Computed values

PBEsol predicts that the (001) surface of TaRh2 [Pnma] (16.5 Å film) has a workfunction of 4.18 eV.